DFT results

Formula; Symmetry; Method; Result
W2Ta; P-3m1, no. 164; r2SCAN; "unscreened Drude plasma frequency ħω_p 7.12 eV; plasmonic FOM (−Re ε/Im ε) at 633 nm 0.11; total solar absorptance of an opaque surface 36 %; light transmittance τ_v of a 10 nm layer 21 %; width of the hyperbolic region 0.00 eV; absorptive part ε_2 of the interband dielectric function averaged from 800 to 2500 nm 31"
AcLa3H8; Pm-3m, no. 221; r2SCAN; "unscreened Drude plasma frequency ħω_p 3.92 eV; lowest plasmon excitation energy 1.35 eV; above-plasmon transparency window width 0.23 eV; total solar absorptance of an opaque surface 59 %; light transmittance τ_v of a 10 nm layer 56 %; absorptive part ε_2 of the interband dielectric function averaged from 800 to 2500 nm 0.11"
YLaGe3; Cmcm, no. 63; r2SCAN; "unscreened Drude plasma frequency ħω_p 3.03 eV; lowest principal unscreened plasma frequency 2.52 eV; lowest plasmon excitation energy 14.24 eV; plasmonic FOM (−Re ε/Im ε) at 633 nm 0.12; total solar absorptance of an opaque surface 45 %; light transmittance τ_v of a 10 nm layer 29 %"
Pd4SrSi4; P42/nmc, no. 137; r2SCAN; "unscreened Drude plasma frequency ħω_p 3.66 eV; lowest principal unscreened plasma frequency 3.47 eV; lowest plasmon excitation energy 16.65 eV; total solar absorptance of an opaque surface 44 %; light transmittance τ_v of a 10 nm layer 23 %; width of the hyperbolic region 0.00 eV"
Rh4Mg4La3; Immm, no. 71; r2SCAN; "unscreened Drude plasma frequency ħω_p 3.37 eV; lowest principal unscreened plasma frequency 2.76 eV; lowest plasmon excitation energy 11.59 eV; plasmonic FOM (−Re ε/Im ε) at 633 nm 0.16; total solar absorptance of an opaque surface 40 %; light transmittance τ_v of a 10 nm layer 21 %"
Al4Zn6Sr; P-6m2, no. 187; r2SCAN; "unscreened Drude plasma frequency ħω_p 5.10 eV; lowest principal unscreened plasma frequency 4.68 eV; lowest plasmon excitation energy 12.72 eV; plasmonic FOM (−Re ε/Im ε) at 633 nm 0.82; total solar absorptance of an opaque surface 22 %; light transmittance τ_v of a 10 nm layer 12 %"
Ga4CuPdSc2; Amm2, no. 38; r2SCAN; "unscreened Drude plasma frequency ħω_p 3.38 eV; lowest principal unscreened plasma frequency 2.41 eV; lowest plasmon excitation energy 14.34 eV; total solar absorptance of an opaque surface 44 %; light transmittance τ_v of a 10 nm layer 22 %; width of the hyperbolic region 0.00 eV"
Al4CuLa; Cmcm, no. 63; r2SCAN; "unscreened Drude plasma frequency ħω_p 4.21 eV; lowest principal unscreened plasma frequency 3.83 eV; lowest plasmon excitation energy 14.07 eV; plasmonic FOM (−Re ε/Im ε) at 633 nm 0.14; total solar absorptance of an opaque surface 35 %; light transmittance τ_v of a 10 nm layer 14 %"
AlZn2PdIr2Zr3; Amm2, no. 38; r2SCAN; "unscreened Drude plasma frequency ħω_p 3.55 eV; lowest principal unscreened plasma frequency 2.95 eV; lowest plasmon excitation energy 15.15 eV; total solar absorptance of an opaque surface 42 %; light transmittance τ_v of a 10 nm layer 19 %; width of the hyperbolic region 0.00 eV"
Hf3Zn2Al3; Cmcm; r2SCAN; "unscreened Drude plasma frequency ħω_p 2.89 eV; lowest principal unscreened plasma frequency 2.71 eV; lowest plasmon excitation energy 15.98 eV; total solar absorptance of an opaque surface 45 %; light transmittance τ_v of a 10 nm layer 26 %; width of the hyperbolic region 0.00 eV"
niobium tin carbide MAX phase; -; r2SCAN; "unscreened Drude plasma frequency ħω_p 5.50 eV; lowest principal unscreened plasma frequency 4.25 eV; lowest plasmon excitation energy 18.49 eV; plasmonic FOM (−Re ε/Im ε) at 633 nm 0.18; total solar absorptance of an opaque surface 40 %; light transmittance τ_v of a 10 nm layer 31 %"
Ga6RhSr2; P-3m1, no. 164; r2SCAN; "unscreened Drude plasma frequency ħω_p 4.06 eV; lowest principal unscreened plasma frequency 4.01 eV; lowest plasmon excitation energy 13.10 eV; plasmonic FOM (−Re ε/Im ε) at 633 nm 0.66; total solar absorptance of an opaque surface 33 %; light transmittance τ_v of a 10 nm layer 26 %"
SnGa3Pd4Ca2; P-4m2, no. 115; r2SCAN; "unscreened Drude plasma frequency ħω_p 4.80 eV; lowest principal unscreened plasma frequency 3.93 eV; lowest plasmon excitation energy 12.35 eV; plasmonic FOM (−Re ε/Im ε) at 633 nm 1.3; total solar absorptance of an opaque surface 28 %; light transmittance τ_v of a 10 nm layer 39 %"
Rh5AgGa4; P4/mmm; r2SCAN; "unscreened Drude plasma frequency ħω_p 4.37 eV; lowest principal unscreened plasma frequency 3.47 eV; lowest plasmon excitation energy 13.34 eV; total solar absorptance of an opaque surface 44 %; light transmittance τ_v of a 10 nm layer 27 %; width of the hyperbolic region 0.00 eV"
CoZrLa; P4/nmm, no. 129; r2SCAN; "unscreened Drude plasma frequency ħω_p 4.68 eV; lowest principal unscreened plasma frequency 4.39 eV; lowest plasmon excitation energy 12.81 eV; total solar absorptance of an opaque surface 43 %; light transmittance τ_v of a 10 nm layer 20 %; width of the hyperbolic region 0.00 eV"
CoMnTi2; P4/mmm, no. 123; r2SCAN; "unscreened Drude plasma frequency ħω_p 4.17 eV; lowest principal unscreened plasma frequency 3.97 eV; lowest plasmon excitation energy 10.49 eV; total solar absorptance of an opaque surface 43 %; light transmittance τ_v of a 10 nm layer 11 %; width of the hyperbolic region 0.00 eV"